Formula; Space group; Case; Method; Remark; Magnetization M [μB per atom]; experimental value
InNiGaF6; P312; -; LDA+U; -; 0.22; -
Cl2FeN3SSe; P-1, #2; -; TASK; -; 0.38; -
CrN4Nb2Ta; R3m, #160; -; GGA-PBEsol; -; 0.06; -
ScPtCo2; P4/mmm; spins parallel; HISS; -; 0.72; -
Al5CoIr4; P4/mmm, #123; -; MS2; -; 0.06; -
GeMn3; P63/mmc, #194; -; SCAN+rVV10; -; 1.30; GeMn3 (D0_22, I4/mmm): saturation moment per atom 0.23 μB (298 K, composition Mn3.4Ge)
Fe8GaGe2; Immm, #71; -; r2SCAN meta-GGA; -; 1.82; -
MnGa4; Im-3m; +2% biaxial strain in the (110) plane; LDA (VWN); not the ground state; 0.10; -
Ca2O6RuSb; C2/m, #12; in the Ca2RuBiO6 lattice; HSE06 hybrid DFT; -; 0.10; -
Mn2Pd5Sb; I4/mmm, #139; -; r2SCAN meta-GGA; not the ground state; 1.13; -
FeGaU; P-62m, #189; +0.8% strain applied along the [0001] axis; r2SCAN meta-GGA; doubtful; 0.20; -
CoIn2Ni3; Cm, #8; -; HSEsol; -; 0.52; -